DFT results

With the study of a defect (r2SCAN+rVV10, against HSE06's band edges, with one trapped carrier's self-interaction removed), we obtain for a Na substitutional on Cd (Na_Cd) in orthorhombic Br₃CdIn (#62) a formation energy of the defect with the Fermi level at mid-gap, under growth conditions that favour it of -0.13 eV.

Calculations on a Be substitutional on B (Be_B) in monoclinic BPS₂Se₂ (#5) with the study of a defect (r2SCAN+rVV10, against HSE06's band edges, with one trapped carrier's self-interaction removed) yield a formation energy of the defect with the Fermi level at mid-gap, under growth conditions that favour it of 0.34 eV.

With the study of a defect (r2SCAN, against HSE06's band edges, with one trapped carrier's self-interaction removed), we obtain for a Sr substitutional on Ac (Sr_Ac) in tetragonal Ac₂O₂Te (#139) a formation energy of the defect with the Fermi level at mid-gap, under growth conditions that favour it of -0.61 eV.

With the study of a defect (r2SCAN+rVV10, against HSE06's band edges), we obtain for interstitial H (Hᵢ) in rhombohedral NaPo₂Y (#166) a formation energy of the defect with the Fermi level at mid-gap, under growth conditions that favour it of 1.40 eV.

With the study of a defect (r2SCAN+rVV10, against HSE06's band edges), we obtain for interstitial H (Hᵢ) in rhombohedral LiTe₂Y (#166) a formation energy of the defect with the Fermi level at mid-gap, under growth conditions that favour it of 1.78 eV.